First-principles data

Calculations on monoclinic HfHgLaAs3 in P2_1/m, no. 11 with HSE06 yield a volume of 23 Å³/atom. With MACE-MPA-0 (machine-learned potential), we obtain for La6BiO12 in R-3 a bulk modulus of 113 GPa. With MACE-MPA-0+D3(BJ) (machine-learned potential), we obtain for tetragonal AlAuS2 in P4_2/m, no. 84 a formation energy of -0.7 eV/atom. With LDA, we obtain for trigonal HgPb2SSe2 in P3m1, no. 156 a formation energy of -0.2 eV/atom. With r2SCAN, we obtain for rhombohedral LaCsO2 in R-3m, no. 166 (remark: without LO-TO splitting) a highest zone-center phonon of 415 cm-1. With PBEsol, we obtain for hexagonal AcCsS2 in P6_3/mmc, no. 194 (remark: doubtful) a hole mass (harmonic mean over directions) of 1.231 m_e. Calculations on cubic Cu2O in Pn-3m, no. 224 with HSE06 yield a calculated band gap of 2.0 eV. In the lab, it shows a band gap of 2.0 eV (cuprite). With MS-B86bl, we obtain for monoclinic AgP3O6 in P2/m, no. 10 a volume of 15 Å³/atom. With PBEsol, we obtain for triclinic WCrMo8 in P-1, no. 2 a longitudinal speed of sound in a polycrystal of 6.380 km/s, a transverse speed of sound in a polycrystal of 3.384 km/s and an elastic Debye temperature of 456.5 K. With MACE-MPA-0 (machine-learned potential), we obtain for MgCd3Te4 in P3m1 (+2% uniaxial strain along [1-100]) (remark: without LO-TO splitting) a highest zone-center phonon of 236 cm-1. With r2SCAN, we obtain for rhombohedral In3B2P2Sb3 in R3m, no. 160 a density of states within about 0.2 eV of the Fermi level of 0.162 states/eV per atom. Calculations on trigonal NbHf2C3 in P-3m1, no. 164 with PET-OMat-S (machine-learned potential) (remark: without LO-TO splitting) yield a highest zone-center phonon of 628 cm-1. Calculations on RbCsI2Se6 in Pm with LAK (remark: doubtful: it includes the strain energy of another functional's geometry) yield a formation energy of -0.5 eV/atom. With PBEsol, we obtain for monoclinic Pb2SnSiO8 in P2/m, no. 10 a lowest optical phonon at the zone centre (negative if imaginary) of -130.6 cm⁻¹. Calculations on VNbP2 in Pmc21 with PBEsol (remark: doubtful) yield a resistivity at 300 K of 65 μΩ cm. With r2SCAN, we obtain for trigonal Sn2Si3C4Ge in P3m1, no. 156 (+1% uniaxial deformation along [11-20], cell otherwise fixed) a density of states within about 0.2 eV of the Fermi level of 0.088 states/eV per atom, an energy relative to the unstrained cell of 1.221 meV/atom and a uniaxial stress, positive in tension of 2.562 GPa. Calculations on cubic ZnCuGe in F-43m, no. 216 with vdW-DF3-opt1 yield a volume of 15 Å³/atom. With r2SCAN, we obtain for tetragonal Al4NiCo in P4/mmm, no. 123 a density of states within about 0.4 eV of the Fermi level of 0.533 states/eV per atom and a highest zone-centre vibration of the computed cell of 332.1 cm⁻¹. With HSE06, we obtain for rhombohedral ZnSiN2 in R-3m, no. 166 (+1% uniaxial deformation along [11-20], cell otherwise fixed) a calculated band gap of 3.6 eV. Calculations on NaCl-type SrO (-1.6% biaxial strain parallel to (001)) with LDA yield a static dielectric constant of 18. Experiment gives unstrained SrO (Fm-3m) a static permittivity of 13. Calculations on cubic AlRh2Ti in Fm-3m, no. 225 with r2SCAN yield a lowest optical phonon at the zone centre (negative if imaginary) of 155.8 cm⁻¹. With r2SCAN, we obtain for trigonal RhSrRbF6 in P312, no. 149 (remark: without LO-TO splitting) a highest zone-center phonon of 521 cm-1. With MS-B86bl, we obtain for tetragonal ordered Ta1.5Nb0.5W in P4/mmm, no. 123 a density of states within about 0.2 eV of the Fermi level of 0.954 states/eV per atom. Calculations on hexagonal Ir3Cu3V2 in P-6m2, no. 187 with HSE06 (remark: doubtful: it includes the strain energy of another functional's geometry) yield a formation energy of -0.2 eV/atom. With PBEsol, we obtain for trigonal Ru3WN4 in P3m1, no. 156 (cell parameters taken from WMo3N4) a density of states within about 0.2 eV of the Fermi level of 0.650 states/eV per atom. With LDA, we obtain for KNaTl2I4 in P2/m a volume of 38 Å³/atom. With optB88-vdW, we obtain for cubic Re4TiSc in F-43m, no. 216 (cell parameters taken from ScTiMn4) a density of states within about 0.2 eV of the Fermi level of 0.817 states/eV per atom. With MS0, we obtain for orthorhombic Al5PAsSb3 in Imm2, no. 44 (P = 3 GPa) a volume of 25 Å³/atom. Calculations on triclinic ScIn2YO6 in P1, no. 1 with vdW-DF3-opt1 yield a volume of 13 Å³/atom. Calculations on orthorhombic AgNiTi4 in Cmmm, no. 65 (cell parameters taken from Ti4PdAg) with r2SCAN yield a mean distance to the nearest neighbour of 2.813 Å and a mean distance from the Ni site to its 12 nearest neighbours of 2.855 Å. Calculations on tetragonal InAuPd2 in P4/mmm, no. 123 with PET-OMat-S (machine-learned potential) (remark: without LO-TO splitting) yield a highest zone-center phonon of 170 cm-1. With r2SCAN+rVV10, we obtain for trigonal Pt2TiSe4Te2 in P-3m1, no. 164 (+2% uniaxial deformation along [11-20], cell otherwise fixed) a magnetic moment of 0.0 μB/atom.